Calculated properties

Crystal  Symmetry  System  Theory  Remark  E − E_fcc [meV per atom]
hcp Pb  P63/mmc  started as C2/m  DFT (LDA)  doubtful  4.33
dhcp copper  -  -  CHGNet 0.3.0 (machine-learned potential)  -  -2.53
Au  R-3m  -  rSCAN  doubtful  0.22
hexagonal close-packed strontium  -  -  RPA@r2SCAN  -  6.00
platinum (Pt)  R-3m  -  hybrid DFT (HSE06)  doubtful: it includes the strain energy of another functional's geometry  49.21